InP model cluster In(OH)2(H2O)-PH2 at the third transition state of its indium–phosphorus bond cleavage by HF in aqueous medium, 4 further explicit waters, etchant at 1 mol/L, a path on which the metal first binds the new group; at this point: In-P breaks by B3LYP-D4/C-PCM -> In-P bond distance (bond to the leaving group) 3.693 Å, magnitude of the imaginary vibrational frequency 64 cm-1